With DFT (PBEsol), we obtain for a (110)-cut slab of ScAg (thickness of about 12 Å, with substitution of the outermost Sc by Cd) a near-Fermi-level density of states (DOS, window half-width ≈ 0.2 eV) of 0.691 states/eV per atom. With DFT (LDA), we obtain for face-centered cubic Zr (001) (6.7 Å thick layer) a near-Fermi-level density of states (DOS, window half-width ≈ 0.2 eV) of 1.896 states/eV per atom. With DFT (PBE), we obtain for Fe₅Co (010) in Cmmm, No. 65 (8.0 Å thick layer) a near-Fermi-level density of states (DOS, window half-width ≈ 0.2 eV) of 0.971 states/eV per atom, a spin polarisation near the Fermi level of -33.14 % and a maximum local spin moment of 2.757 μ_B. With DFT (PBE), we obtain for NaBi (110) in P4/mmm, No. 123 (12.2 Å thick layer) a near-Fermi-level density of states (DOS, window half-width ≈ 0.2 eV) of 0.616 states/eV per atom. With DFT (PBEsol), we obtain for rock salt GdN (001) (19.7 Å thick layer) (remark: doubtful) a near-Fermi-level density of states (DOS, window half-width ≈ 0.2 eV) of 0.034 states/eV per atom and a spin polarisation near the Fermi level of 72.64 %. With DFT (PBEsol), we obtain for CoCu₂ (311) in Fm3̄m, No. 225 (4.9 Å thick layer) a near-Fermi-level density of states (DOS, window half-width ≈ 0.2 eV) of 1.002 states/eV per atom, a spin polarisation near the Fermi level of -72.09 % and a maximum local spin moment of 1.804 μ_B. Calculations on hcp Lu (112̄0) (5.2 Å thick layer) with WC yield a near-Fermi-level density of states (DOS, window half-width ≈ 0.2 eV) of 1.812 states/eV per atom. With DFT (r2SCAN), we obtain for the (010) surface of PdSe2 in Pa-3 (12.5 Å film) (remark: doubtful) a near-Fermi-level density of states (DOS, window half-width ≈ 0.2 eV) of 0.454 states/eV per atom.